Computed values

According to LDA on r²SCAN+rVV10 geometries, a freestanding Hf0.5Zr0.5O2 membrane with (101) faces and 3 cation layers, derived from the tetragonal P42/nmc polymorph (indexed on a 3.6 × 3.6 × 5.2 Å cell, Hf and Zr in alternate planes, in-plane lattice relaxed, with areas as cut, bare) (remark: not checked against measurements) has a total energy of the corresponding bulk phase relative to the bulk m-phase (P21/c) of 84.7 meV per cation.
At the one-shot HSE06 on r²SCAN+rVV10 orbitals and geometries level, an unsupported 16-cation-layer (101) slab cleaved from ferroelectric o-ZrO2 (Pca21) (polar axis [001], no adsorbates, faces labeled by the initial (as-cut) polarization direction) (remark: not checked against measurements) shows a total energy of the corresponding bulk phase relative to the bulk m-phase (P21/c) of 62.4 meV per cation.